First-principles data

Q: What does LDA+SOC give for an isolated sheet of SiSe2 (P-4m2, no. 115) (2L)?
A: The directionally averaged hole effective mass (harmonic mean) is 0.506 m0.

Q: What does HSE06+D3(BJ) give for an isolated sheet of InSb3S2Te4 (P1, no. 1) (2L)?
A: The EA is 4.85 eV.

Q: What does HISS give for the (11-20) surface plane of YAgOSe (R-3m, no. 166) (slab thickness = 7.9 Å)?
A: The IP is 5.90 eV.

Q: What does GW (G0W0 from r2SCAN) give for Mn at the Zn position in Cd3ZnS3Te (P3m1, no. 156) (1 in every 4 substituted)?
A: The computed widest band gap in the vicinity of the Fermi level is 0.569 eV and the computed HOMO-LUMO energy gap ΔEHL is 0.569 eV.

Task: estimate the PBEsol result for the (1 0 0) surface plane of FrAsSe3 (P21, no. 4) (slab thickness = 14.8 Å).
Answer: computed minimum direct band gap 0.843 eV

Task: estimate the r2SCAN result for Zr2VSi2 (P4/mbm, no. 127).
Answer: N(E) within ~0.4 eV of EF 0.623 states/eV per atom

Task: estimate the WC result for vanadium at the Ge position in alpha-PbO2-type GeO2 (Pbcn, no. 60) (1 in every 8 substituted).
Answer: net magnetic moment of the simulation cell (spin only) 1 μB and largest single-site spin moment (m_max) 0.915 μB

Task: estimate the PBEsol result for BeCd3Te3Se (R3m, no. 160).
Answer: conduction-band effective mass 0.10 m0

Q: What does HSE06 give for La at the Y position in double perovskite Ba2YSbO6 (Fm-3m, no. 225) (1 in every 4 substituted)?
A: The energy of substitution is 1.24 eV.

Q: What does PBEsol give for K substituting for La in MgLa2Rh3Ge4 (P-4m2) (1 in 8)?
A: The N(E) within ~0.4 eV of EF is 0.619 states/eV per atom.

Q: What does r2SCAN give for the (0 0 1) surface plane of RuRhTe4 (P21/c, no. 14) (slab thickness = 12.8 Å)?
A: The work function φ is 4.55 eV.

Q: What does vdW-DF-cx give for an isolated sheet of WMo2Se3Te3 (Cm, no. 8) (2L) (remark: doubtful)?
A: The EA is 3.58 eV.

Q: What does vdW-DF-cx give for F at the O position (site 4 of 6) in ZrW2O8 (Pmn21, no. 31) (1 in every 32 substituted)?
A: The net magnetic moment of the simulation cell (spin only) is 1 μB and the largest single-site spin moment (m_max) is 0.497 μB.

Q: What does PBEsol give for the (11-20) surface plane of IrCo4Ni3 (P3m1, no. 156) (slab thickness = 5.1 Å)?
A: The work function φ is 4.75 eV.

Task: estimate the vdW-DF3-opt1 result for Br at the B position in AlB2-type HfB2 (1 in every 16 substituted) (remark: doubtful: the cell, or its vacuum, may be too small for this result).
Answer: N(E) within ~0.4 eV of EF 0.200 states/eV per atom

Task: estimate the HSE06 result for a neutral Cd-on-Zn antisite (site 3 of 5) in Mg2CdZn5O8 (P3m1) (64-atom cell, from the pure elements) (remark: doubtful: it includes the strain energy of another functional's geometry).
Answer: defect formation enthalpy ΔHf 1.31 eV